Simulation summary

When the point defect Ga(Si) in CaMnSi (P4/nmm, #129) (1-in-8 replacement) is calculated with DFT-r2SCAN, the DOS within ~0.4 eV of E_F is 0.687 states/eV per atom, the near-E_F spin polarization is -8.40 %, the net spin magnetisation per cell is 23.31 μB and the largest on-site spin moment is 3.117 μB.
We ran DFT-PBEsol on a (100) slab of MnGaGe (P4/nmm, #129) (5.9 Å thin film) and found that its work function Φ is 4.52 eV.
When Ga2Al3B3N8 (Pm) is calculated with PET-OMAD-S (machine-learned potential), the heat of formation is -0.98 eV/atom.
When a (11-20) slab of TaPbSe2 (P-6m2, #187) (5.1 Å thin film) is calculated with DFT (LDA), the surface formation energy is 1.07 J/m2.